DFT results

sX-LDA run on TlCuF₃ (space group Pm-3m, #221) finished: calculated energy band gap = 0.0 eV
DFT-HSE06 run on Ag4SiGeS6 (space group Cm), at 2 GPa finished: calculated energy band gap = 2.0 eV
PBEsol+D3 run on AgSO₄ (space group I-4, #82) (remark: doubtful: a missing or small moment may come from starting with too little spin, or none) finished: calculated energy band gap = 0.0 eV
DFT-PBEsol run on La₃Cu (space group Imm2, #44) finished: calculated energy band gap = 0.0 eV